Calculated properties

VTi6SiC4 in P-6m2 | SCAN | density of states within about 0.4 eV of the Fermi level 0.430 states/eV per atom | spin polarisation near the Fermi level 17.32 % | largest spin moment on one atom 1.430 μB
Ga2Al2Cu7 in P-6m2 | PBE+D3(BJ) | density of states within about 0.4 eV of the Fermi level 0.225 states/eV per atom
PdAgNaH4 in I-4m2 | PBE | energy of formation -0.02 eV/atom
SnZrSr2O6 in P4/mcc | RPBE (remark: doubtful: it includes the strain energy of another functional's geometry) | energy of formation -2.66 eV/atom